Simulation summary

[r2SCAN] La3Ti2N6, thin (101)-oriented layer, approximately 8 Å thick, indexed in the ordered unit cell, with V on the outermost Ti sites: computed band gap = 1.07 eV
[HISS] MoRu4Al3 in #139, (100) slab, 6.4 Å thick film: computed band gap = 0.00 eV
[PBEsol] K4ZnP2 in #166: computed band gap = 0.99 eV
[HSE12+SOC] SrMgAg, thin (100)-oriented layer, approximately 9 Å thick, indexed in the ordered unit cell, with Cd on the outermost Ag sites: computed band gap = 0.00 eV
[r2SCAN+SOC] Y3PdZn2 in #123: computed band gap = 0.00 eV
[HISS] NbWS3Se in #6, nanosheet, 1 monolayer: computed band gap = 0.00 eV
[PBE0] ZnCdS2 in Pm: computed band gap = 3.29 eV
[PBEsol] Ba3Rh3Cu2IrSn6 in F222 (remark: doubtful: it relaxed to a cell whose proportions differ from the given one's by over 8%): computed band gap = 0.00 eV
[HISS] La3Cu in #44, (100) slab, 3.6 Å thick film: computed band gap = 0.00 eV
[MS-PBEl] Sc3Ru2Ir in P-3m1, (10-10) surface, 7.8 Å film: computed band gap = 0.00 eV
[HSE06] Co2WSi2 in #139, (100) slab, 5.3 Å thick film: computed band gap = 0.00 eV
[HSE06+D3(BJ)] PtV2Te6 in #12, nanosheet, 2L: computed band gap = 0.00 eV